DFT results

fluorinated monoclinic HfO2(-111) with 18.3 × 10¹⁴ F atoms/cm², one impact of a neutral 25 eV Ar atom, incident along the normal, on a line that passes 1.88 Å from F 1.8 Å above the top and 1.18 Å from F 1.2 Å above the top, slab at 0 K, depths below the host's highest atom, negative above it; r²SCAN molecular dynamics (remark: the total energy wasn't well conserved; one trajectory, not a mean); instantaneous projectile kinetic energy (t = 37.9 fs) 5.40 eV; instantaneous projectile kinetic energy (t = 71.5 fs) 0.23 eV; instantaneous projectile kinetic energy (t = 130.7 fs) 1.15 eV; instantaneous projectile kinetic energy (t = 157.1 fs) 1.11 eV; instantaneous projectile kinetic energy (t = 184.1 fs) 1.06 eV; instantaneous projectile kinetic energy (t = 237.9 fs) 1.09 eV
initially clean W(110) carrying 14.2 O per square nanometre, one impact of a neutral 15 eV Ar atom, incident along the normal, on a line that passes 1.43 Å from O 1.2 Å above the top and 1.75 Å from O 1.2 Å above the top, slab at 0 K, depths below the host's highest atom, negative above it; r²SCAN molecular dynamics (remark: one trajectory, not a mean); instantaneous projectile kinetic energy (t = 1.3 fs) 15.03 eV; instantaneous projectile kinetic energy (t = 8.9 fs) 14.89 eV; instantaneous projectile kinetic energy (t = 16.6 fs) 13.67 eV; instantaneous projectile kinetic energy (t = 26.2 fs) 8.18 eV; instantaneous projectile kinetic energy (t = 43.8 fs) 0.17 eV; instantaneous projectile kinetic energy (t = 45.7 fs) 0.22 eV
α-quartz SiO2(0001) with a geminal silanol density of 9.7 nm⁻², one impact of a neutral 25 eV Ar atom, incident along the normal, on a line that passes 1.53 Å from O at the top and 1.77 Å from H 0.1 Å below the top, slab at 0 K, depths below the host's highest atom, negative above it; r²SCAN molecular dynamics (remark: the total energy wasn't well conserved; one trajectory, not a mean); instantaneous projectile kinetic energy (t = 33.9 fs) 8.22 eV; instantaneous projectile kinetic energy (t = 46.9 fs) 4.38 eV; instantaneous projectile kinetic energy (t = 106 fs) 0.88 eV; instantaneous projectile kinetic energy (t = 163.2 fs) 0.80 eV; instantaneous projectile kinetic energy (t = 212.1 fs) 2.22 eV; instantaneous projectile kinetic energy (t = 248.9 fs) 2.49 eV
clean Si(100)-p(2×2) with buckled dimers, one impact of a neutral 50 eV Ar atom, incident at 55° from the normal, on a line that passes 1.52 Å from Si 0.7 Å below the top and 1.34 Å from Si 1.4 Å below the top, slab at 0 K, depths below the host's highest atom, negative above it; r²SCAN molecular dynamics (remark: one trajectory, not a mean); instantaneous projectile kinetic energy (t = 290.8 fs) 1.07 eV